DFT results

Nd4RhBr5 (C2/m)
functional: r2SCAN+rVV10
average volume per atom: 31.7 Å³/atom

Ru2Si (I4/mmm)
functional: DFT-r2SCAN
remark: metallic, and in good metals electrons carry most of the heat
K/μ: 1.83
longitudinal speed of sound: 7.07 km/s
S-wave velocity V_S: 3.97 km/s
Debye velocity: 4.42 km/s
θ_D: 562 K
κ_L,min: 1.5 W/mK

Na5NpS5 (C2/m)
functional: DFT-r2SCAN
E_hull: 46 meV atom⁻¹
cohesive energy E_c: 3.66 eV/atom
crystal density: 3.18 g/cm³
formation energy per atom including spin-orbit coupling: -1.443 eV/atom

La2Rh6P (Fm-3m)
functional: DFT-r2SCAN
mean La Bader volume: 18.3 Å³
mean Rh Bader volume: 17.8 Å³
mean P Bader volume: 11.9 Å³